CuNi₃Ti₂(112̄0) slab (space group P3̄m1, #164), film 8.3 angstroms in thickness
functional: PBEsol
surface energy: 2.04 J/m²

NaH3ZnO3 (space group P42bc), (110) surface, 7.6 Å film
functional: HSE06
theoretical Eg (direct): 5.001 eV

MgZn3O4 (space group I4/mmm), (100) surface, 6.4 Å film
functional: r2SCAN
surface energy: 0.91 J/m²

ZnPd₉Nb₂ (space group P4/mmm, #123), neutral Zn-on-Nb antisite defect (Zn_Nb), calculated in a cell of 24 atoms
functional: r2SCAN
mean outward NN displacement Δr around the defect: 0.006 Å
greatest distance moved by any host atom: 0.092 Å

GaCu₂Y₃Mg₃(101̄0) slab (space group P6̄2m, #189), film 19.3 angstroms in thickness
functional: HISS
theoretical VBM–CBM gap: 0.00 eV

In₂YCsBr₆ (space group R3, #146), I substitutional on Br (I_Br) (site 1 of 2), 1 in every 18 substituted
functional: DD-r²SCANH
theoretical largest energy gap near the Fermi level: 4.507 eV
theoretical HOMO-LUMO energy gap ΔEHL: 4.507 eV

InPd₄Gd (space group F4̄3m, #216)
functional: PBEsol
enthalpy of formation: -0.68 eV atom⁻¹

InPd₂Y₂ (space group P4/mbm, #127), Li substitutional on Pd (Li_Pd), 1 in every 12 substituted
functional: optPBE-vdW
DOS within ~0.4 eV of EF: 0.631 states/eV per atom

SrCaAuP (space group Cm)
functional: PBEsol
remark: doubtful
CBM effective mass: 0.45 m₀

MoMgN₂ (space group P6₃/mmc, #194)
functional: DD-PBE0
theoretical largest energy gap near the Fermi level: 1.120 eV
theoretical HOMO-LUMO energy gap ΔEHL: 1.120 eV

ZrCu2Ga (space group P63/mmc), (10-10) surface, 7.2 Å film
functional: r2SCAN
surface energy: 2.17 J/m²

L12 GaFe₃, Pd substitutional on Fe (Pd_Fe), 1 in every 24 substituted
functional: HSE06
DOS within ~0.4 eV of EF: 0.349 states/eV per atom
spin polarisation near the Fermi level: -35.02 %
total spin moment ms of the cell: 61.25 μ_B
largest atomic spin magnetic moment: 2.929 μ_B

Mo₃TiZr₂N₆ (space group P312, #149), C substitutional on N (C_N), 1 in every 18 substituted
functional: r2SCAN
remark: doubtful: the cells may differ in a second way, such as a distortion that only some of them made, so their differences needn't come from the stated change
DOS within ~0.4 eV of EF: 0.292 states/eV per atom

AgCu2GaTe4 (space group Amm2)
functional: HISS
DOS within ~0.4 eV of EF: 0.373 states/eV per atom

Pd₂ScMg₂(101̄0) slab (space group P3̄m1, #164), film 11.7 angstroms in thickness
functional: r2SCAN
average distance from each atom to its closest neighbor: 2.683 Å
film thickness t from the outermost nuclear positions: 10.12 Å
minimum nearest-neighbour distance: 2.611 Å

Cu₆Ag (space group I4/mmm, #139), In substitutional on Ag (In_Ag), 1 in every 5 substituted
functional: HSE06
substitution energy: -0.24 eV